[rev-vdW-DF2//r2SCAN+rVV10] Ge(100)-(2×1):Cl with one Cl on each dimer atom, etch step (*Ge)GeCl3 + Br(g) → *Ge• + GeBrCl3(g) (Br• breaking the last Ge-Ge back bond; once the site has reacted with 2 Cl2), 1.28 nm² supercell (remark: r2SCAN+rVV10 missed its lab check on barriers; includes the strain of a crowded layer; semilocal DFT tends to lower or remove radicals' barriers): energy barrier from the adsorbed state = 0.30 eV, reverse barrier from the adsorbed products = 2.92 eV